First-principles data

transition-state theory on HSE06-D3(BJ)//r2SCAN+rVV10 with a ωB97M-V cluster correction predicts that the reaction N-H* + InEt3 → N-InEt2* + C2H6 (first ligand exchange) on β-Si$_3$N$_4$(0001) with respective NH$_2$ and NH surface densities of 6.0 and 6.0 nm⁻² (1.50 nm² supercell) (remark: r2SCAN+rVV10 missed its lab check on barriers) has a log10 k for the surface reaction of the adsorbed reactant (k in s⁻¹, 100 °C) of -5.8, a log10 k for the surface reaction of the adsorbed reactant (k in s⁻¹, 200 °C) of -1.8, a log10 k for the surface reaction of the adsorbed reactant (k in s⁻¹, 300 °C) of 0.8 and a log10 k for the surface reaction of the adsorbed reactant (k in s⁻¹, 400 °C) of 2.6.